Simulation summary

intermetallic Nb5Al3 (101) [I4/mcm], 6.8 Å film; DFT (PBEsol); γ_surf: 2.28 J/m2
cadmium selenide (CdSe) [P4_2/mnm], (001) surface plane, 4.3 Å film; DFT-LDA (remark: doubtful: it includes the strain energy of another functional's geometry); γ_surf: 0.44 J/m2
strontium platinum silicide (SrPt2Si) [P6_222], (11-20) surface plane, 4.1 Å film; PET-OMAD-S (machine-learned potential); γ_surf: 1.29 J/m2
intermetallic PtPd2Cu (001) [Cmcm], 5.7 Å film; DFT (PBEsol); γ_surf: 1.96 J/m2